Calculated properties

When the gas-phase reaction Si2Cl6 + HF → SiFCl3 + SiHCl3 is calculated with CCSD(T)//PBE0-D3(BJ) (remark: not checked against measurements; the barrier from the reactants' complex may be much higher), the activation enthalpy at 298 K (one step, from separated reactants) is 186.9 kJ/mol.

We ran DFT-PBEsol on a 6-atom Ru cluster on the bare TiN(100) surface (lowest form found, unreacted with the surface) (remark: the same calculation in r2SCAN+rVV10 missed its lab check) and found that its binding energy per atom against isolated adatoms (positive if bound) is 1.31 eV, its energy to detach one atom as an isolated adatom is 1.40 eV, its energy per atom relative to the bulk metal is 1.91 eV, its binding energy per atom against free atoms (positive if bound) is 5.86 eV, its energy to split into adsorbed clusters of 4 and 2 atoms is 2.35 eV and its energy to split into adsorbed clusters of 3 and 3 atoms is 2.71 eV.

When H2O2 + Si(OH)2(OSiH3)2 → Si(OH)2(OOH)(OSiH3) + SiH3(OH) (in water) (undissociated molecules at 1 mol/L in pure water, no explicit solvent) is calculated with DLPNO-CCSD(T)/CBS//B3LYP-D4 plus ωB97M-V/SMD solvation (remark: checked against only a few measurements), the Gibbs energy of reaction at 25 °C is 32.2 kJ/mol.

We ran r²SCAN+rVV10 on a Cl atom (bonded to Ti of the surface) of reacted MoOCl4 (split into Cl3MoO (on O and Ti) and Cl (on Ti)) on pristine (101) facet of anatase TiO2 (coverage 0.86 per nm²) (remark: other products may be lower) and found that its bond length Cl-Ti (to the surface) is 2.27 Å and its height above the adsorbate-free surface's top heavy atom is 1.6 Å.